When bis(ethylcyclopentadienyl)ruthenium adsorbed on a full inhibitor layer of (dimethylamino)trimethylsilane (bound by SiMe3(NMe2) + H* → SiC3H9* + C2H7N; 3.4 per nm²), less one molecule per cell, on silicon (100)-(2×1) surface in which every dimer carries one OH group and one hydrogen atom (OH always on the same side of the row) (1.18 nm² surface unit cell, gas-phase pressure of 10 Pa) is calculated with transition-state theory on optB88-vdW//r2SCAN+rVV10 (remark: not checked against measurements; with estimated vibrations), the log10 of the equilibrium fractional coverage of the molecular (non-dissociated) precursor state at 250 °C, ignoring its reactions is -3.1.

When Si0.5Ge0.5(100)-(2×1) with H-capped dimers (one H per dimer atom) and adsorbed NbCl5 (intact molecule, surface coverage 0.82 nm^-2) is calculated with ωB97M-V//r2SCAN+rVV10 (remark: not checked against measurements; one random arrangement of the alloy), the adsorption energy, defined as E(adsorbate/surface) − E(surface) − E(free adsorbate) is -0.86 eV.

We ran r2SCAN-D4//ωB97X-D3(BJ) on the gas-phase dissociative electron attachment e⁻ + Si(tBu)F2 → Si(tBu)F⁻ + F (remark: not checked against measurements) and found that its thermodynamic energy threshold E_thr at 0 K is 4.72 eV.

When an O atom (bonded to 3 In and 1 Zn; to 2 In and 1 Zn without the defect; 2.76 Å from the defect) at an O vacancy (charge 0; the missing O was bonded to 2 In and 2 Zn; nearest metals In at 1.3 Å, In at 1.8 Å, Zn at 2.3 Å, Zn at 2.7 Å and Ga at 3.5 Å) in amorphous InGaZnO_x (In/Ga/Zn molar ratio 2/1/1) is calculated with DFT (r2SCAN) (remark: not checked against measurements; a learned potential made the glass; includes a lasting rearrangement of the glass; with the core hole its sign may differ), the initial-state O 1s binding energy relative to the average for oxygen in the defect-free film is 0.28 eV and the change in the atom's initial-state O 1s binding energy on introducing the defect is 0.47 eV.

When wurtzite AlN with Be on 4.17% of the cation sites and Ge on 4.17% of the cation sites (stress-free, one quasi-random Al44Be2Ge2N48 cell, single domain) is calculated with DFT (r2SCAN) (remark: not checked against measurements), the second-order elastic constant C11 is 404 GPa, the second-order elastic constant C12 is 135 GPa, the second-order elastic constant C13 is 103 GPa, the second-order elastic constant C33 is 384 GPa and the second-order elastic constant C44 is 122 GPa.

We ran ωB97M-V/SMD//B3LYP-D4 on the first transition state in the aqueous cleavage of the Si-O bond of Si(OSiH3)2(SiH3)-OSiH3 (a cluster model of silicon's native oxide) by water (3 further explicit waters, in pure water, associative path; at this point: Si-O forms and 2 H transfers) and found that its Si-O WBO (bond to leaving group) is 0.63, its net atomic charge of the silicon centre from intrinsic atomic orbitals is 1.49 e, its charge of the departing O atom in the intrinsic atomic orbital basis is -0.99 e and its WBI of the forming Si–O bond is 0.52.

When the elementary step CH2C(C)CH* + * → CH2CC* + CH* on Ru(10-11) is calculated with harmonic transition-state theory on r2SCAN+rVV10//rev-vdW-DF2 (remark: the same calculation in rev-vdW-DF2 missed its lab check on barriers), the log₁₀ of the forward rate constant k_f (s⁻¹) at 200 °C is 6.5, the log₁₀ of the forward rate constant k_f (s⁻¹) at 300 °C is 7.7, the log₁₀ of the forward rate constant k_f (s⁻¹) at 400 °C is 8.6 and the log10 of the site-normalized backward rate constant in s⁻¹ at unit coverages, 300 °C is -1.3.

When Cu at the Ti position (Cu_Ti) in anatase titania (I41/amd, No. 141) (charge +2, spin 5/2, about Cs symmetry, nucleus: O with 3 Ti at 1.91 to 2.01 Å, 3.78 Å from the atom with the most spin, mean of 2 alike) is calculated with DD-PBE0 on HSE06 geometries (remark: a lower, rearranged state exists), the isotropic hyperfine parameter a for ¹⁷O is -1.76 MHz, the uniaxial hyperfine constant b of the oxygen-17 nucleus (A∥ = a + 2b) is -1.70 MHz, the ¹⁷O C_Q is -1.16 MHz and the Voronoi atomic spin population ρ is 0.049 electrons.

When Li on an interstitial site at the growth-type I1 stacking fault on (0001) in gallium(III) nitride (P63mc, No. 186) (charge state +1) is calculated with PBEsol on r2SCAN geometries (remark: not checked against measurements), the minimum segregation energy over sites in the planar fault, for the side of the polar fault on which the defect has the lower energy, negative if bound to the fault is -0.226 eV.

When the reaction N-H* + Hf(MeCp)2Me(OMe) → N-Hf(MeCp)2(OMe)* + CH4 (first ligand exchange) on β-Si3N4(0001) with 6.0 NH2 and 6.0 NH per nm² (1.50 nm² cell) is calculated with ωB97M-V//r2SCAN+rVV10 (remark: r2SCAN+rVV10 missed its lab check on barriers), the activation barrier from the adsorbed state is 1.80 eV, the apparent barrier referenced to separated reactants is 0.97 eV, the reverse barrier from the adsorbed products is 2.39 eV and the overall activation energy, largest rise from any state to a later one, with desorption included is 1.80 eV.

When lithium metatantalate (R3c, No. 161) (LiNbO3-type, (0001)[-1100] shear, other stress components relaxed) is calculated with DFT (r2SCAN) (remark: past the first instability in r2SCAN), the lowest phonon frequency at 17.5% shear strain (small-supercell wavevectors, translational modes excluded, negative if imaginary) is 2.34 THz.

We ran DFT (r2SCAN) on an In atom (bonded to 5 O and 1 H; to 6 O without the defect; 2.08 Å from the defect) at an O vacancy holding two H (charge 0; as two H on metals; the missing O was bonded to 2 In and 2 Zn; nearest metals Zn at 1.8 Å, Zn at 2.0 Å, In at 2.2 Å, Ga at 3.4 Å and Ga at 3.5 Å) in InGaZnO4 quenched into the amorphous state at 270 K ps⁻¹ (remark: such values missed their lab check, which had only other elements; a learned potential made the glass; includes a lasting rearrangement of the glass) and found that its ¹¹⁵In quadrupolar coupling constant C_Q is 233 MHz and its EFG asymmetry parameter η is 0.83.

We ran DFT (PBEsol) on monoclinic (P21/c) HfO2 with La on 6.25% of the cation sites, Gd on 6.25% of the cation sites and compensating vacancies on 3.12% of the O sites (stress-free, one quasi-random Hf28La2Gd2O62 cell) (remark: not checked against measurements) and found that its one third of the trace of the optical dielectric tensor is 4.90.

When a substrate-free HfO2 film with a thickness of 8 cation layers, cut parallel to the (001) plane of the polar Pca21 crystal (polar c axis, 2 O replaced by 2 F apiece on each surface per 26 Å² cell, faces labeled by the as-cut polarization) is calculated with r2SCAN+rVV10 (remark: not checked against measurements; the film left that phase as it relaxed, and what it became depends on the search), the effective coordination number CN_eff for cation plane 7, starting from the surface with positive polarization charge is 6.8 and the effective coordination number CN_eff for cation plane 8, starting from the surface with positive polarization charge is 6.9.

When Mg at the Al position (Mg_Al) in aluminium nitride (charge -1, atom: N with 3 Al at 1.84 to 1.85 Å and 1 Mg at 2.02 Å, 2.0 Å from the defect) is calculated with PBEsol ΔSCF on r2SCAN geometries (remark: such values missed their lab check), the N 1s core-level shift relative to the perfect crystal is -1.14 eV.

We ran B2GP-PLYP-D3(BJ)//ωB97X-D3(BJ) on dissociative electron ionisation of an isolated HfCl2I molecule giving neutral HfCl2, I⁺ and 2 outgoing electrons (remark: not checked against measurements; includes a large, rough spin-orbit shift; spin-contaminated) and found that its thermodynamic energy threshold E_thr at 0 K is 14.06 eV.

We ran DFT (PBEsol) on a single Ag_ad on clean Al2O3(0001) (α phase) (remark: the same calculation in r2SCAN+rVV10 missed its lab check on metal adatoms) and found that its adsorption energy referenced to the isolated gas-phase atom (negative if bound) is -0.681 eV.

We ran a collision-limit estimate on r2SCAN-D4//PBE0-D3(BJ) on the gas-phase reaction LaCp3(NCMe) → LaCp3 + MeCN (NCMe: acetonitrile) (remark: not checked against measurements) and found that its common logarithm of an upper bound on the high-pressure-limit rate constant in s⁻¹ at 200 °C is 9.6, its common logarithm of an upper bound on the high-pressure-limit rate constant in s⁻¹ at 300 °C is 10.9 and its common logarithm of an upper bound on the high-pressure-limit rate constant in s⁻¹ at 400 °C is 11.8.

We ran HSE06 (partly with r2SCAN force constants) + T-matrix and Boltzmann transport on a Si interstitial (Si_i) in boron nitride (F-43m, No. 216) (uncharged defects, concentration 1×10^20 cm^-3) (remark: the same calculation in r2SCAN missed its lab check; from a small supercell, whose images affect the defect strongly) and found that its lattice thermal conductivity at 300 K with a boundary scattering length of 20 nm is 49.1 W m-1 K-1, its lattice thermal conductivity at 300 K with a boundary scattering length of 100 nm is 101 W m-1 K-1 and its lattice thermal conductivity at 300 K with a boundary scattering length of 1000 nm is 150 W m-1 K-1.

We ran rev-vdW-DF2//r2SCAN+rVV10 on the reaction O-[C4H12NSi]* + MoCl5 → O-MoCl4* + [C4H12NSi]Cl at a full inhibitor layer of bis(dimethylamino)dimethylsilane (bound by SiMe2(NMe2)2 + H* → SiC4H12N* + C2H7N; 1.4 per nm²) on Cu2O(100) with 5.6 bridging OH per nm² (a model of copper's native oxide) (1.43 nm² cell) (remark: not checked against measurements) and found that its transition-state energy referenced to the reactants at infinite separation is 0.39 eV, its E_a from the adsorbed state is 1.90 eV, its ΔE_r for forming the adsorbed products from the non-interacting reactants is -0.94 eV and its E(separated products) − E(separated reactants) is -1.22 eV.

When layered hexagonal phase of GaN with a scandium cation fraction of 41.7%, constrained to stay flat (on a wurtzite-phase (0001) template at -1% epitaxial strain, single quasirandom Ga28Sc20N48 supercell) is calculated with HSE06 on r2SCAN+rVV10 geometries (remark: this method missed its lab check), the computed band gap E_g (counting any defect levels) is 3.1 eV.

We ran scalar-relativistic MP2 on a free pair of neutral calcium and cesium atoms (most stable electronic state found, E = 0 for the dissociated atoms) (remark: not checked against measurements) and found that its pair potential V(r) at r = 0.9 Å is 284.5 eV, its pair potential V(r) at r = 1 Å is 198.5 eV, its pair potential V(r) at r = 1.1 Å is 137.9 eV, its pair potential V(r) at r = 1.2 Å is 97.02 eV, its pair potential V(r) at r = 1.3 Å is 70.16 eV and its pair potential V(r) at r = 1.4 Å is 51.47 eV.

We ran HSE06 on r2SCAN+rVV10 geometries on a free-standing (110) slab of tetragonal (P42/nmc) ZrO2 with 6 cation layers (indexed with a = 3.6 Å, b = 3.6 Å, c = 5.2 Å, clean slab biaxially strained by +1.5%, symmetry fixed) (remark: this method missed its lab check; keeps its phase only while its symmetry is held; the k-mesh can miss a band edge) and found that its ionisation potential from the bulk valence band maximum averaged over the two faces is 8.69 eV.

When Cu at the C position (Cu_C) in tungsten monocarbide (P-6m2, No. 187) (chemical-potential range limited by precipitation of the pure elements or by vacancies forming spontaneously, without other compounds as competing phases) is calculated with RPBE on r2SCAN geometries (remark: not checked against measurements), the solution energy of Cu under W-rich conditions, relative to bulk Cu is 5.93 eV and the solution energy of Cu under C-rich conditions, relative to bulk Cu is 6.33 eV.

We ran DFT (LDA) on wurtzite GaN with Mg on 12.5% of the cation sites and compensating vacancies on 4.17% of the N sites (stress-free, one quasi-random Ga42Mg6N46 cell) (remark: not checked against measurements; the gap is narrow, which makes responses unsure) and found that its kt² is 3.2 %.

We ran optB86b-vdW on PtSe2 on HfS2 (antiparallel heterobilayer, AbC AcB stacking) (stacking sequence read from the bottom up, capital letters denote anions, lattice-matched by strain) (remark: not checked against measurements) and found that its valence band edge E_v relative to the vacuum above the top surface is -5.705 eV and its E_C − E_vac,top is -5.275 eV.

When an ordered monolayer of the silanetriol C18H40O3Si (O-H* + R-Si(OH)3 → O-Si(OH)2R* + H2O, R = octadecyl) on 4H-SiC(0001), with one OH on each top Si atom (3.49 molecules per nm², 2 per cell) is calculated with optB88-vdW on rev-vdW-DF2 geometries (remark: this kind of calculation missed its lab check; on the hexagonally stacked one of this polytype's two terraces; such changes were mostly too negative; the silanes aren't cross-linked; a proton has passed between the heads, so the equation gives their average form), the ΔWF upon coating (vacuum-level offset, band bending not included) is 0.60 eV.

When a Ga atom (bonded to 4 O; to 5 O without the defect; 3.27 Å from the defect) at an O vacancy holding one H (charge +1; as H on metal; the missing O was bonded to 4 In; nearest metals In at 2.1 Å, In at 2.2 Å, In at 2.3 Å, In at 3.0 Å and Ga at 3.3 Å) in amorphous indium gallium oxide with an atomic In:Ga ratio of 3:1 is calculated with LAK on r2SCAN geometries (remark: such values missed their lab check; a learned potential made the glass; the sign means little, as η is near 1), the C_Q(⁷¹Ga) is 14.0 MHz.

When low-k OSG Si-C scission by 2 HF (aqueous, cluster model Si(OH)3-CH3) (with 3 extra water molecules treated explicitly, 1 mol L⁻¹ preassembled etchant, via an associative pathway) is calculated with PBE0-D3(BJ)/SMD//B3LYP-D4 (remark: this method missed its lab check), the Gibbs energy of activation at 25 °C taken as the largest increase from the reactants or any preceding minimum is 164.4 kJ/mol and the lg(k/s⁻¹) per bond from Eyring theory at 25 °C and c(preassociated etchant) = 1 mol/L is -16.0.

When the gas-phase dissociation PH2(NHMe)⁺ → PH2⁺ + NHMe is calculated with ωB97M-V//ωB97X-D3(BJ) (remark: not checked against measurements), the E_diss at 0 K is 4.56 eV.

We ran r2SCAN+rVV10 on wurtzite-type GaN with yttrium substituted on 16.7% of the cation sites ((0001) thin film under +3% biaxial strain, one quasirandom Ga40Y8N48 supercell) (remark: not checked against measurements) and found that its cell length a is 3.383 Å and its c-axis length is 5.122 Å.

When interstitial H (2.4 Å into the amorphous HfO2 from the electrode's outer plane; nearest its centre are H at 0.0 Å, O at 1.0 Å and O at 2.5 Å) in a stack of amorphous HfO2 between TiN(001) electrodes with 5.2 more O per nm² is calculated with PBEsol on r2SCAN geometries (remark: atoms' shifts narrowly missed their lab check; one small model of the interface; the stack has a lower, rebuilt form), the defect-induced initial-state ΔE_B(Hf 4f) for one atom at a distance of 2.8 Å from the defect center is 0.07 eV, the defect-induced initial-state ΔE_B(O 1s) for one atom at a distance of 2.8 Å from the defect center is 0.05 eV, the mean initial-state Hf 4f core-electron binding energy shift (ΔCEBE) induced by the defect on 2 atoms lying 3.2 Å from its centre is 0.00 eV, the defect-induced initial-state ΔE_B(Ti 2p) for one atom at a distance of 3.2 Å from the defect center is 0.01 eV, the defect-induced initial-state ΔE_B(N 1s) for one atom at a distance of 3.3 Å from the defect center is 0.10 eV and the defect-induced initial-state ΔE_B(Ti 2p) for one atom at a distance of 3.4 Å from the defect center is 0.07 eV.